Computed values

W2ZrTe6 (space group P-31m, trigonal) / vdW-DF3-opt2 / ΔHf: -0.2 eV/atom
TiGaF6 (space group R-3), neutral Cu interstitial, 32-atom cell / MVS / DOS spin polarization near EF: 99.91 % / net spin magnetic moment per cell: 3 Bohr magnetons / maximum local spin moment: 0.845 Bohr magnetons